| crystal | system | theory | remark | Ni 2p3/2 BE shift from the substrate signal [eV] |
|---|---|---|---|---|
| bare, unpassivated NiSi(010) (space group No. 62, Pnma setting, b shortest) | surface Ni atom (bonded to 5 Si, and to Ni of the adsorbate; 0.1 Å below the adsorbate-free surface's top heavy atom) beside reacted Ni(CO)4 (split into C3NiO3 (on Ni and Si) and CO (on Ni)), adsorption density 0.89 nm⁻² | PBEsol ΔSCF on r2SCAN+rVV10 geometries | its lab check passed, but had no case like this; the thin slab distorts; the surface is metastable, as it has a lower form; other products may be lower | -0.69 |